* gas-phase protolysis Cu(hfac)(vtms) + N2H4 → Cu(NH2NH)(vtms) + Hhfac, Hhfac: hexafluoroacetylacetone (enol), hfac: hexafluoroacetylacetonate, vtms: vinyltrimethylsilane, SiC5H12: collision-limit rate theory on PBE0-D3(BJ)//ωB97X-D3(BJ) (remark: the same calculation in ωB97M-V missed its lab check on rates; no saddle was found, and the real rate may be far lower) log10 k_∞ at 100 °C (upper limit, k_∞ in cm³ molecule⁻¹ s⁻¹) -29.8, log10 k_∞ at 200 °C (upper limit, k_∞ in cm³ molecule⁻¹ s⁻¹) -25.1, log10 k_∞ at 300 °C (upper limit, k_∞ in cm³ molecule⁻¹ s⁻¹) -22.0, log10 k_∞ at 400 °C (upper limit, k_∞ in cm³ molecule⁻¹ s⁻¹) -19.9
* exchange reaction Ti(CH₃)₃F(g) + Al(CH₃)₃(g) → Ti(CH₃)₄(g) + Al(CH₃)₂F(g): collision-limit rate theory on CCSD(T)//ωB97X-D3(BJ) (remark: not checked against measurements; no saddle was found, and the real rate may be far lower) log10 k_∞ at 100 °C (upper limit, k_∞ in cm³ molecule⁻¹ s⁻¹) -13.2, log10 k_∞ at 200 °C (upper limit, k_∞ in cm³ molecule⁻¹ s⁻¹) -12.3, log10 k_∞ at 300 °C (upper limit, k_∞ in cm³ molecule⁻¹ s⁻¹) -11.7, log10 k_∞ at 400 °C (upper limit, k_∞ in cm³ molecule⁻¹ s⁻¹) -11.3